Simulation summary

4H-carborundum, Sc–F complex (Sc_Si–F_i), 4H polytype, charge -1, spin 1/2, on the quasi-cubic site of Si, about C1 symmetry, nucleus: Sc with 1 F at 2.11 Å and 4 C at 2.11 to 2.26 Å, part of the defect, 2.26 Å from the atom with the most spin | r2SCAN on HSE06 geometries (remark: transition-metal guests' couplings missed their lab check; this charge is never the stable one) | Fermi contact hyperfine coupling of ⁴⁵Sc 58.1 MHz | ⁴⁵Sc dipolar hyperfine coupling constant T (A_∥ = a_iso + 2T) 28.1 MHz
monoclinic zirconium oxide [P21/c, No. 14], Sc–Ti complex (Sc_Zr–Ti_Zr), charge 0, spin 1/2, about C1 symmetry, nucleus: Sc with 7 O at 2.12 to 2.34 Å, part of the defect, 2.19 Å from the atom with the most spin | r2SCAN on HSE06 geometries (remark: transition-metal guests' couplings missed their lab check; a lower, rearranged state exists) | Fermi contact hyperfine coupling of ⁴⁵Sc -14.1 MHz | ⁴⁵Sc dipolar hyperfine coupling constant T (A_∥ = a_iso + 2T) 0.44 MHz
ferroelectric orthorhombic hafnium dioxide, Sc–H complex (Sc_Hf–H_i), charge -1, spin 1/2, about C1 symmetry, nucleus: Sc with 7 O at 2.11 to 2.31 Å and 1 H at 2.39 Å, part of the defect, 2.39 Å from the atom with the most spin | r2SCAN on HSE06 geometries (remark: transition-metal guests' couplings missed their lab check; this charge is never the stable one; the electron may be partly the host's own) | Fermi contact hyperfine coupling of ⁴⁵Sc -3.96 MHz | ⁴⁵Sc dipolar hyperfine coupling constant T (A_∥ = a_iso + 2T) -0.51 MHz
wurtzite aluminium nitride [P63mc, No. 186], Be–Sc complex (Be_Al–Sc_Al), charge 0, spin 1/2, about C1 symmetry, nucleus: Sc with 4 N at 2.04 to 2.08 Å, part of the defect, 3.78 Å from the atom with the most spin | HSE06 hybrid DFT (remark: transition-metal guests' couplings missed their lab check) | Fermi contact hyperfine coupling of ⁴⁵Sc -0.21 MHz | ⁴⁵Sc dipolar hyperfine coupling constant T (A_∥ = a_iso + 2T) 0.43 MHz